Calculated properties

Task: estimate the PET-OMat-S (machine-learned potential) result for Nb₆MoPt intermetallic (Pm-3).
Answer: bulk modulus K 189 GPa

Q: What does GGA-PBEsol give for LaInSe₂ (lanthanum indium selenide) (Amm2)?
A: The bulk modulus K is 64 GPa.

Task: estimate the r2SCAN meta-GGA result for Ba2Ni3Ga (Pmm2).
Answer: bulk modulus K 55 GPa

Task: estimate the PET-MAD-S 1.6 (machine-learned potential) result for Pt₃CdAg intermetallic (P2/m).
Answer: bulk modulus K 159 GPa

Task: estimate the r2SCAN meta-GGA result for Cd2 Mg2 Se1 Te3 (Fmm2).
Answer: bulk modulus K 42 GPa

Q: What does PET-OMat-S (machine-learned potential) give for LaCuP₂ (lanthanum copper phosphide) (I-4m2)?
A: The bulk modulus K is 86 GPa.

Q: What does EAM (force field) give for TiCuAl₆ intermetallic (P4/mmm)?
A: The bulk modulus K is 79 GPa.

Task: estimate the EAM (force field) result for Ti3TaNi2 (Fmm2).
Answer: bulk modulus K 139 GPa

Q: What does PET-OMAD-S (machine-learned potential) give for Y3PbC (Pm-3m)?
A: The bulk modulus K is 79 GPa.

Q: What does GGA-PBEsol give for Ge1 P1 Rh2 Sr1 (I4mm)?
A: The bulk modulus K is 89 GPa.

Q: What does GGA-PBEsol give for Ba1 Ca2 O1 Sb2 Sr1 (I4mm)?
A: The bulk modulus K is 45 GPa.

Task: estimate the GGA-PBEsol result for Ge1 N4 Sc2 Zn1 (Pm).
Answer: bulk modulus K 144 GPa

Q: What does GGA-PBEsol give for As1 Ba1 Co1 O6 (P312)?
A: The bulk modulus K is 110 GPa.

Task: estimate the PET-OMat-S (machine-learned potential) result for Al5 As3 Ga2 P4 (R3m).
Answer: bulk modulus K 73 GPa

Task: estimate the PET-OMAD-S (machine-learned potential) result for Ag3 As1 Se4 (P-43m).
Answer: bulk modulus K 54 GPa

Task: estimate the PET-MAD-S 1.6 (machine-learned potential) result for In6P5As (C222).
Answer: bulk modulus K 63 GPa

Q: What does GGA-PBEsol give for Cd1 In1 S1 Sb1 (R3m)?
A: The bulk modulus K is 48 GPa.

Task: estimate the PET-OMat-S (machine-learned potential) result for Ag1 Na1 S4 Sn1 Zn1 (I-4).
Answer: bulk modulus K 44 GPa

Q: What does GGA-PBEsol give for Cu3Au3Ga2 (Fmmm)?
A: The bulk modulus K is 151 GPa.

Task: estimate the GGA-PBEsol result for Sr₂WO₅ (strontium tungsten oxide) (C2/c).
Answer: bulk modulus K 80 GPa

Task: estimate the vdW-DF-cx result for LiVCoAl intermetallic (F-43m).
Answer: bulk modulus K 144 GPa

Task: estimate the GGA-PBEsol result for C1 Hf2 O1 (P4/nmm).
Answer: bulk modulus K 227 GPa

Q: What does GGA-PBEsol give for CrAu8 (I4/mmm)?
A: The bulk modulus K is 168 GPa.

Q: What does r2SCAN meta-GGA give for Gd2La2ON3 (Pm)?
A: The bulk modulus K is 144 GPa.

Task: estimate the GGA-PBEsol result for HfNbZn₆ intermetallic (P4/mmm).
Answer: bulk modulus K 126 GPa

Q: What does PET-MAD-S 1.6 (machine-learned potential) give for RhPtZnSn intermetallic (Pmmm)?
A: The bulk modulus K is 160 GPa.

Q: What does HISS give for Ag₃VTe₄ (silver vanadium telluride) (P-43m)?
A: The bulk modulus K is 18 GPa.

Q: What does HSE06 hybrid DFT give for PtTe₅ (platinum telluride) (P2/m)?
A: The bulk modulus K is 38 GPa.

Task: estimate the EAM (force field) result for Mo₃Cu intermetallic (Pm-3n).
Answer: bulk modulus K 198 GPa

Q: What does GGA-PBEsol give for AgInGeTeS3 (P1)?
A: The bulk modulus K is 32 GPa.

Task: estimate the PET-MAD-S 1.6 (machine-learned potential) result for NaSbTe2 (R3m).
Answer: bulk modulus K 27 GPa

Task: estimate the GGA-PBEsol result for Mg2CrSO8 (Amm2).
Answer: bulk modulus K 67 GPa